- MoReSe4 (space group P-6m2): SCAN (remark: doubtful: it includes the strain energy of another functional's geometry) ΔEf -0.35 eV/atom
- ZrWP2O2 (space group Cm): GGA-PBE ΔEf -1.29 eV/atom
- In4Ga2NSb5 (space group P3m1): r²SCAN (remark: doubtful: it includes the strain energy of another functional's geometry) ΔEf -0.03 eV/atom
- Ba3ZrTi2O9 (space group P4mm): LAK (remark: doubtful: it includes the strain energy of another functional's geometry) ΔEf -3.50 eV/atom
- SnPtS2Se2 (space group P-3m1): SCAN (remark: doubtful: it includes the strain energy of another functional's geometry) ΔEf -0.47 eV/atom
- tetrataenite (FeNi): PET-OMat-S (machine-learned potential) ΔEf -0.06 eV/atom
- HfIr2NiSi4 (space group Pm): GGA-PBEsol ΔEf -0.57 eV/atom
- Pb5SSeTe3 (space group I4mm): GGA-PBE ΔEf -0.44 eV/atom
- TiMoSe3Te, sheet: optB88-vdW (remark: doubtful: it includes the strain energy of another functional's geometry) ΔEf -0.58 eV/atom
- Cd6P3As (space group R-3m): PBE+D3(BJ) (remark: doubtful: it includes the strain energy of another functional's geometry) ΔEf 0.16 eV/atom
- Sc4O3Se3, sheet: MACE-MPA-0 (machine-learned potential) ΔEf -2.48 eV/atom
- NaLaTi2O6 (space group P4/mmm): LAK (remark: doubtful: it includes the strain energy of another functional's geometry) ΔEf -3.41 eV/atom
- InGa3AlP5 (space group R3m): r²SCAN ΔEf -0.52 eV/atom
- Rb3K3Au2O2 (space group P-4m2): SevenNet-l3i5 (machine-learned potential) ΔEf -0.74 eV/atom
- Ni3Fe (space group Pmmn): r²SCAN (remark: doubtful: it includes the strain energy of another functional's geometry) ΔEf -0.09 eV/atom
- SrCaAl4Si4 (space group P2/m): GGA-PBE ΔEf -0.30 eV/atom
- LiMgPdHg (space group F-43m): optB86b-vdW ΔEf -0.45 eV/atom
- NaKH2O2 (space group Pm): SevenNet-l3i5 (machine-learned potential) ΔEf -1.29 eV/atom
- Ti3NiPd2Ge3 (space group Amm2): r²SCAN (remark: doubtful: it includes the strain energy of another functional's geometry) ΔEf -0.69 eV/atom
- Ge2Si (space group Cmcm): r²SCAN ΔEf 0.03 eV/atom
- ordered Sn0.5Si0.5C (space group P3m1), P3m1 atomic arrangement with 12% mixed pairs: GGA-PBE ΔEf 0.43 eV/atom
- Cs2Sn2Cl5Br (space group Cmmm): LDA (remark: doubtful: it includes the strain energy of another functional's geometry) ΔEf -1.72 eV/atom
- ordered Sn0.5Si0.5O2 (space group F-43m): GGA-PBEsol (remark: doubtful: it includes the strain energy of another functional's geometry) ΔEf -1.98 eV/atom
- HfZrGe2O8 (space group C2/m): r2SCAN+D3(BJ) (remark: doubtful: it includes the strain energy of another functional's geometry) ΔEf -2.56 eV/atom
- ordered Sb2S1.5Te1.5 (space group C2/m): r2SCAN+rVV10 ΔEf -0.18 eV/atom
- Rb3KMn2F12 (space group P-4m2): PBE+U ΔEf -2.92 eV/atom
- Li2RhAlO4 (space group P-3m1): MACE-MPA-0 (machine-learned potential) ΔEf -1.87 eV/atom
- CsFeTe2 (space group C2/c): PET-OMat-S (machine-learned potential) ΔEf -0.45 eV/atom
- Hg3P2 (space group Pn-3m): LDA (remark: doubtful: it includes the strain energy of another functional's geometry) ΔEf 0.41 eV/atom
- MnCo3Ni (space group R3m): GGA-PBEsol ΔEf 0.04 eV/atom
- Cu5Sn3 (space group P-6m2): PW91 (remark: doubtful: it includes the strain energy of another functional's geometry) ΔEf 0.13 eV/atom
- Fe2PtCo (space group Pmm2): PET-OMat-S (machine-learned potential) ΔEf -0.10 eV/atom